First-principles data

Task: estimate the PBEsol on rescaled r²SCAN geometries result for B trapped at a vacancy of O in RuO2 in P42/mnm (remark: not checked against measurements; run without spin, though r2SCAN would give the crystal moments).
Answer: log10 of the vacancies per host atom needed to trap half of the B (100 °C) -3.3, log10 of the vacancies per host atom needed to trap half of the B (400 °C) -2.1 and log10 of the vacancies per host atom needed to trap half of the B (800 °C) -1.6